{"formula": "C16H14CuIN2S3", "sg": "P-1", "xc": "r²SCAN+rVV10", "bulk/shear modulus ratio": 2.71, "v_l [km s⁻¹]": 2.97, "shear wave velocity [km s⁻¹]": 1.48, "average sound velocity [km s⁻¹]": 1.66, "T_D [K]": 217, "minimum lattice thermal conductivity [W/m-K]": 0.64}
{"formula": "Nb2CrFe3", "sg": "R-3m", "xc": "r²SCAN", "remark": "metallic, and in good metals electrons carry most of the heat", "bulk/shear modulus ratio": 1.94, "v_l [km s⁻¹]": 5.85, "shear wave velocity [km s⁻¹]": 3.24, "average sound velocity [km s⁻¹]": 3.61, "T_D [K]": 450, "minimum lattice thermal conductivity [W/m-K]": 1.2}
{"formula": "DyNi4P2", "sg": "P42/mnm", "xc": "r²SCAN", "remark": "metallic, and in good metals electrons carry most of the heat", "bulk/shear modulus ratio": 2.17, "v_l [km s⁻¹]": 5.89, "shear wave velocity [km s⁻¹]": 3.15, "average sound velocity [km s⁻¹]": 3.52, "T_D [K]": 449, "minimum lattice thermal conductivity [W/m-K]": 1.2}
{"formula": "Ti2RhGa", "sg": "P4/mmm", "xc": "r²SCAN", "remark": "metallic, and in good metals electrons carry most of the heat", "bulk/shear modulus ratio": 3.80, "v_l [km s⁻¹]": 5.31, "shear wave velocity [km s⁻¹]": 2.34, "average sound velocity [km s⁻¹]": 2.65, "T_D [K]": 319, "minimum lattice thermal conductivity [W/m-K]": 0.91}